Simulation summary

Q: What does r2SCAN with HSE06's shift give for non-crystalline (Al0.74B0.26)2O3 (remark: a learned potential made the glass)?
A: The theoretical Tauc-plot optical bandgap is 6.00 eV and the optical constant n at 633 nm is 1.641.

Q: What does r2SCAN with HSE06's shift give for non-crystalline Zr-Ta-Nb-O (cation ratio Zr:Ta:Nb = 58:30:12) (remark: a learned potential made the glass)?
A: The theoretical Tauc-plot optical bandgap is 4.58 eV and the optical constant n at 633 nm is 2.185.

Q: What does DFT-r2SCAN give for amorphous Ga76Al24 oxide (remark: a learned potential made the glass)?
A: The DC dielectric constant is 10.6.

Task: estimate the r2SCAN with HSE06's shift result for non-crystalline In-Zn-Ga-Ge-O (cation ratio In:Zn:Ga:Ge = 45:39:10:6) (remark: a learned potential made the glass).
Answer: optical constant n at 633 nm 2.087

Task: estimate the DFT-r2SCAN result for amorphous iron-silicon-boron-phosphorus (63 at.% Fe, 14 at.% Si, 5 at.% B and 18 at.% P) (remark: a learned potential made the glass).
Answer: mass density ρ_m 6.486 g/cm^3, ⟨CN⟩ 11.1, average bond length 2.492 Å and energy of formation ΔE_f -0.0977 eV/atom

Task: estimate the r2SCAN+rVV10 result for non-crystalline Al25.1Sr21.4O42.2N11.2 (remark: a learned potential made the glass).
Answer: mass density ρ_m 3.839 g/cm^3, E 91.0 GPa, average cation coordination 5.13, average bond length 2.264 Å and energy of formation ΔE_f -2.76 eV/atom

Task: estimate the DFT-r2SCAN result for amorphous iron-gallium-boron (73 at.% Fe, 7 at.% Ga and 20 at.% B) (remark: a learned potential made the glass).
Answer: mass density ρ_m 7.380 g/cm^3, ⟨CN⟩ 12.0, average bond length 2.477 Å and energy of formation ΔE_f 0.00661 eV/atom

Q: What does r2SCAN with HSE06's shift give for amorphous In55Zn35Al10 oxide (remark: a learned potential made the glass)?
A: The optical constant n at 633 nm is 2.070.

Q: What does r2SCAN+rVV10 give for amorphous Y60Hf40 oxynitride with 33% N (remark: a learned potential made the glass)?
A: The mass density ρ_m is 6.925 g/cm^3, the E is 120 GPa, the average cation coordination is 5.77, the average bond length is 2.233 Å and the energy of formation ΔE_f is -3.07 eV/atom.

Task: estimate the r2SCAN+rVV10 result for amorphous Si67La20Zr13 oxide (remark: a learned potential made the glass).
Answer: mass density ρ_m 3.613 g/cm^3, E 77.8 GPa, average cation coordination 4.87, average bond length 1.965 Å and energy of formation ΔE_f -3.21 eV/atom

Task: estimate the r2SCAN+rVV10 result for non-crystalline Sn-Al-Si-Ga-O (cation ratio Sn:Al:Si:Ga = 51:24:14:11) (remark: a learned potential made the glass).
Answer: mass density ρ_m 5.197 g/cm^3, E 124 GPa, average cation coordination 5.18, average bond length 1.949 Å and energy of formation ΔE_f -2.23 eV/atom

Q: What does r2SCAN with HSE06's shift give for amorphous Al50La28Nb22 oxide (remark: a learned potential made the glass)?
A: The theoretical Tauc-plot optical bandgap is 4.63 eV and the optical constant n at 633 nm is 1.923.

Q: What does DFT-r2SCAN give for amorphous Ni75Ta13B12 (remark: a learned potential made the glass)?
A: The mass density ρ_m is 10.51 g/cm^3, the average bond length is 2.474 Å and the energy of formation ΔE_f is -0.131 eV/atom.

Q: What does r2SCAN+rVV10 give for amorphous Al85Zr15 oxide (remark: a learned potential made the glass)?
A: The mass density ρ_m is 3.691 g/cm^3, the E is 159 GPa, the average cation coordination is 4.97, the average bond length is 1.878 Å and the energy of formation ΔE_f is -3.30 eV/atom.

Q: What does DFT-r2SCAN give for non-crystalline B:H (30 at.% H, 2.133 g/cc) (remark: a learned potential made the glass)?
A: The DC dielectric constant is 10.7.

Task: estimate the r2SCAN with HSE06's shift result for non-crystalline silicon-antimony-tellurium (14 at.% Si, 6 at.% Sb and 80 at.% Te) (remark: a learned potential made the glass).
Answer: optical constant n at 1550 nm 4.145

Task: estimate the DFT-r2SCAN result for amorphous Si72Sr28 oxynitride with 13% N (remark: a learned potential made the glass).
Answer: DC dielectric constant 6.97

Q: What does r2SCAN with HSE06's shift give for amorphous Al40Hf38La22 oxide (remark: a learned potential made the glass)?
A: The theoretical Tauc-plot optical bandgap is 5.77 eV and the optical constant n at 633 nm is 1.946.

Task: estimate the r2SCAN+rVV10 result for non-crystalline Sn-Zn-Al-O (cation ratio Sn:Zn:Al = 60:33:7) (remark: a learned potential made the glass).
Answer: mass density ρ_m 6.212 g/cm^3, E 122 GPa, average cation coordination 5.34, average bond length 2.032 Å and energy of formation ΔE_f -1.81 eV/atom

Q: What does r2SCAN with HSE06's shift give for non-crystalline Al-doped ZrO2 (20 cation % Al) (remark: a learned potential made the glass)?
A: The theoretical Tauc-plot optical bandgap is 5.18 eV and the optical constant n at 633 nm is 2.118.

Task: estimate the r2SCAN+rVV10 result for non-crystalline (Sn0.71Hf0.29)O2 (remark: a learned potential made the glass).
Answer: mass density ρ_m 7.340 g/cm^3, E 123 GPa, average cation coordination 6.09, average bond length 2.080 Å and energy of formation ΔE_f -2.30 eV/atom

Q: What does DFT-r2SCAN give for amorphous Si65Ba35 oxide (remark: a learned potential made the glass)?
A: The DC dielectric constant is 8.43.

Q: What does DFT-r2SCAN give for non-crystalline Si37.9Zr2.9O14.8N44.4 (remark: a learned potential made the glass)?
A: The DC dielectric constant is 8.70.

Task: estimate the r2SCAN+rVV10 result for amorphous In70Ga17Sn13 oxide (remark: a learned potential made the glass).
Answer: mass density ρ_m 6.622 g/cm^3, E 118 GPa, average cation coordination 5.55, average bond length 2.112 Å and energy of formation ΔE_f -1.83 eV/atom

Task: estimate the r2SCAN+rVV10 result for amorphous Si76H24 at 2.329 g/cm³ (remark: a learned potential made the glass).
Answer: E 101 GPa, average bond length 2.322 Å, energy of formation ΔE_f 0.254 eV/atom and calculated pressure 5.6 GPa

Q: What does r2SCAN with HSE06's shift give for amorphous Si51Na28B21 oxide (remark: a learned potential made the glass)?
A: The theoretical Tauc-plot optical bandgap is 6.52 eV and the optical constant n at 633 nm is 1.477.

Task: estimate the DFT-r2SCAN result for amorphous Ni54Ti27Hf19 (remark: a learned potential made the glass).
Answer: mass density ρ_m 9.209 g/cm^3, ⟨CN⟩ 12.2, average bond length 2.720 Å and energy of formation ΔE_f -0.332 eV/atom

Task: estimate the r2SCAN+rVV10 result for amorphous Al62Si38 oxynitride with 43% N (remark: a learned potential made the glass).
Answer: mass density ρ_m 2.960 g/cm^3, E 169 GPa, average cation coordination 4.17, average bond length 1.791 Å and energy of formation ΔE_f -2.23 eV/atom

Task: estimate the r2SCAN with HSE06's shift result for non-crystalline Zn-In-Si-O (cation ratio Zn:In:Si = 68:17:15) (remark: a learned potential made the glass).
Answer: optical constant n at 633 nm 1.947

Q: What does DFT-r2SCAN give for non-crystalline Hf-Sr-La-O (cation ratio Hf:Sr:La = 51:34:15) (remark: a learned potential made the glass)?
A: The DC dielectric constant is 17.4.

Q: What does r2SCAN+rVV10 give for amorphous Ti63Nb30Ta7 oxide (remark: a learned potential made the glass)?
A: The mass density ρ_m is 4.624 g/cm^3, the E is 105 GPa, the average cation coordination is 5.75, the average bond length is 1.960 Å and the energy of formation ΔE_f is -3.12 eV/atom.

Task: estimate the r2SCAN with HSE06's shift result for amorphous As31Ge27Te42 (remark: a learned potential made the glass).
Answer: optical constant n at 1550 nm 4.178